First-principles data

Q: What does HSE06 hybrid DFT give for O-deficient site (V_O) with 2 Cl added, close to the a-SiO2/a-InGaZnO4 interface (1.3 Å from interface 1 on the amorphous InGaZnO4 side) (remark: one site in one model; a metastable level; the glass itself may hold the carrier; includes a wider rearrangement of the stack; its depth differs with its charge; this method missed its lab check)?
A: The (+2/+1) charge transition level above the a-InGaZnO4 VBM is 2.27 eV.

Task: estimate the HSE06 hybrid DFT result for zinc on the hafnium site near the interface of a-HfO2 on a-InGaZnO4 (2.6 Å from interface 2 in a-HfO2, coordinated by 6 O) (remark: one site in one model; a metastable level; includes a wider rearrangement of the stack; involves a charge at which the stack's own anions bond to each other; not converged with the cell's size; this method missed its lab check).
Answer: (+1/0) charge transition level above the a-InGaZnO4 VBM 1.81 eV, Ec − E(+1/0), amorphous InGaZnO4 0.81 eV, (+1/0) charge transition level above the a-HfO2 VBM 1.35 eV and Ec − E(+1/0), amorphous HfO2 4.20 eV

Q: What does r2SCAN meta-GGA give for zinc on the aluminum site near the interface of a-Al2O3 on a-InGaZnO4 (4.9 Å from interface 2 in a-Al2O3, coordinated by 5 O) (remark: one site in one model; the glass itself may hold the carrier; the same calculation in HSE06 missed its lab check)?
A: The (0/-1) charge transition level above the a-InGaZnO4 VBM is 0.45 eV.